First-principles data

Formula; Space group; Method; Heat of formation [eV/atom]
InAlNSb; Cm; DFT (PBEsol); -0.19
monoclinic ordered CdIn0.5Ga0.5AlO4; No. 6; DFT (PBE); -1.89